Calculated properties

- non-crystalline HfO2 with 6.7 surface OH groups per square nanometer, reaction O-H* + SiH3Cl → O-SiH3* + HCl, surface cell area 1.19 nm², p = 10 Pa: transition-state theory on optB88-vdW//r2SCAN+rVV10 (remark: not checked against measurements; one patch of a glass that a learned potential made; other bonds change too) Ea for desorption of the gaseous product (Arrhenius, 250 °C) 0.30 eV, log10 of the desorption rate constant of the gaseous product in s⁻¹ at 250 °C 12.3
- bare Mo(110) versus hydroxylated wurtzite ZnO(0001), with 5.6 bridging OH per nm², initial uptake of Mo(CO)6 with no inhibitor, precursor at 10 Pa: transition-state theory on rev-vdW-DF2//r2SCAN+rVV10 (no better than guessing on published processes) (remark: this method missed its lab check on sticking probabilities; first steps on ideal surfaces, not a film's selectivity; the limits are for a further step that takes 1 s or no time; this approach missed its lab check on selectivity; uptake on Mo(110) may be too high) lower bound on log10(r_uptake on Mo(110) / r_uptake on ZnO) at 150 °C 5.1, lower bound on log10(r_uptake on Mo(110) / r_uptake on ZnO) at 250 °C 5.1, lower bound on log10(r_uptake on Mo(110) / r_uptake on ZnO) at 350 °C 5.0, upper bound on log10 of the uptake-rate ratio, Mo(110) to ZnO, at 150 °C 6.7, upper bound on log10 of the uptake-rate ratio, Mo(110) to ZnO, at 250 °C 9.0, upper bound on log10 of the uptake-rate ratio, Mo(110) to ZnO, at 350 °C 9.2
- amorphous SiO2 with a methylated surface, used as a model of SiOCH, having 2.8 Si-CH3 and 1.4 OH per square nanometer, reaction O-H* + Si(OH)(OtBu)3 → O-Si(OH)(OtBu)2* + tBuOH (Si(OH)(OtBu)3 = tris(tert-butoxy)(hydroxy)silane) at a full inhibitor layer of (dimethylamino)trimethylsilane (bound by SiMe3(NMe2) + H* → SiC3H9* + C2H7N; 0.7 per nm²), surface cell area 1.45 nm², p = 10 Pa: transition-state theory on ωB97M-V//r2SCAN+rVV10 (remark: not checked against measurements; one patch of a glass that a learned potential made; the slab may have a lower form; with estimated vibrations) log10 k_fwd (k_fwd in s⁻¹, adsorbed reactant) at 250 °C -7.5
- clean (111) surface of platinum, reaction C4H9S* + H2 → BuSH + H* at a full inhibitor layer of butanethiol (bound by BuSH → C4H9S* + ½ H2; 5.4 per nm²), A = 1.67 nm² per cell: rev-vdW-DF2//r2SCAN+rVV10 (remark: r2SCAN+rVV10 missed its lab check on layers' densities and losses; a lower path may exist; the reference surface relaxed to a lower form) reaction barrier from the adsorbed state 0.81 eV, transition-state level, with the zero of energy at the separated reactants 0.77 eV, largest barrier from a minimum on the path itself 0.68 eV
- clean (0001) surface of ruthenium, reaction TaCl5 → TaCl4* + Cl* at a full inhibitor layer of (dimethylamino)trimethylsilane (bound by SiMe3(NMe2) → SiC5H14N* + ½ H2; 1.9 per nm²), less one molecule per cell,, A = 1.57 nm² per cell: optB88-vdW//r2SCAN+rVV10 (remark: not checked against measurements) reaction energy from the separated reactants to the adsorbed products -3.80 eV
- clean (111) surface of iridium, reaction Ru(EtCp)2 → Ru(EtCp)* + EtCp* (Ru(EtCp)2 = bis(ethylcyclopentadienyl)ruthenium) at a full inhibitor layer of aniline (bound by aniline → aniline*; 1.3 per nm²), less one molecule per cell,, surface cell area 1.59 nm², p = 10 Pa: transition-state theory on r2SCAN+rVV10 (remark: not checked against measurements; from a constrained structure, not a true saddle; with estimated vibrations) log10 of the back-reaction rate constant in s⁻¹ at 250 °C 4.0, log10 γ (γ = reaction probability per collision) at 250 °C 0.0
- clean (110) surface of tungsten, reaction AlCl3 → AlCl2* + Cl* at a full inhibitor layer of aniline (bound by aniline → C6H6N* + ½ H2; 2.7 per nm²), A = 1.48 nm² per cell: rev-vdW-DF2//r2SCAN+rVV10 (remark: not checked against measurements; the inhibitors move aside, over an unknown barrier) transition-state level, with the zero of energy at the separated reactants -0.76 eV, reaction barrier from the adsorbed state 0.84 eV, reaction energy from the separated reactants to the adsorbed products -1.00 eV
- distorted bare cubic TaN(100) surface, reaction Ru(EtCp)(NC4H4) → Ru(EtCp)* + NC4H4* (Ru(EtCp)(NC4H4) = (ethylcyclopentadienyl)(pyrrolyl)ruthenium), A = 1.54 nm² per cell: RPBE//r2SCAN+rVV10 (remark: not checked against measurements; a structure isn't fully relaxed; its electronic state is in doubt; the ideal slab's distortion is peculiar to this cell) reaction energy from the separated reactants to the adsorbed products -1.01 eV